At the GGA-PBEsol level, MnPdSrGe₂ (100) in I-4m2, No. 119 (8.5 Å thick) shows a mean distance to the closest neighbouring atom of 2.591 Å, a film thickness measured between the outermost atomic centers of 6.629 Å and a smallest interatomic separation of 2.419 Å.
According to r²SCAN, the (311) surface of Au in Im-3m (3.4 Å film) has a mean distance to the closest neighbouring atom of 2.659 Å, a film thickness measured between the outermost atomic centers of 3.045 Å and a smallest interatomic separation of 2.616 Å.
At the r²SCAN level, the (110) surface of Ti2NbSn in Ama2 (4.3 Å film) shows a mean distance to the closest neighbouring atom of 2.712 Å, a film thickness measured between the outermost atomic centers of 2.834 Å and a smallest interatomic separation of 2.631 Å.
According to r²SCAN, Y₂TeS (11-20) in R3m, No. 160 (9.9 Å thick) has a mean distance to the closest neighbouring atom of 2.767 Å, a film thickness measured between the outermost atomic centers of 8.653 Å and a smallest interatomic separation of 2.629 Å.
At the r²SCAN level, Mo₂C (10-10) in P-31m, No. 162 (9.0 Å thick) shows a mean distance to the closest neighbouring atom of 2.058 Å, a film thickness measured between the outermost atomic centers of 7.598 Å and a smallest interatomic separation of 2.000 Å.
At the r²SCAN level, MnCr₂V (110) in F-43m, No. 216 (10.0 Å thick) (remark: doubtful: the run may have ended in a false, metastable or unconverged electronic or spin state) shows a mean distance to the closest neighbouring atom of 2.521 Å, a film thickness measured between the outermost atomic centers of 8.908 Å and a smallest interatomic separation of 2.441 Å.
At the r²SCAN level, RhIrTa (10-10) in P6₃/mmc, No. 194 (15.2 Å thick) shows a mean distance to the closest neighbouring atom of 2.548 Å, a film thickness measured between the outermost atomic centers of 13.74 Å and a smallest interatomic separation of 2.375 Å.
According to GGA-PBEsol, the (110) surface of Cr8Ru in I4/mmm (12.1 Å film) has a mean distance to the closest neighbouring atom of 2.402 Å, a film thickness measured between the outermost atomic centers of 10.14 Å and a smallest interatomic separation of 2.313 Å.
According to GGA-PBEsol, a (10-10) slab of NiGe (approximately 10 Å thick, with Ru on the outermost Ni sites) has a mean distance to the closest neighbouring atom of 2.412 Å, an out-of-plane distance between the outermost atoms of 8.731 Å and a dNN between a substituted site and the rest of the film of 2.382 Å.
According to r²SCAN, the (110) surface of Ba4PoI4 in C2/m (9.2 Å film) has a mean distance to the closest neighbouring atom of 3.396 Å, a film thickness measured between the outermost atomic centers of 9.083 Å and a smallest interatomic separation of 3.321 Å.
At the r²SCAN level, Cd₄NaAs₃ (11-20) in R-3m, No. 166 (8.9 Å thick) shows a mean distance to the closest neighbouring atom of 2.694 Å, a film thickness measured between the outermost atomic centers of 7.361 Å and a smallest interatomic separation of 2.575 Å.
At the r²SCAN level, the (110) surface of Pb3Sn3SeTe5 in P2/m (3.9 Å film) shows a mean distance to the closest neighbouring atom of 2.901 Å, a film thickness measured between the outermost atomic centers of 2.271 Å and a smallest interatomic separation of 2.792 Å.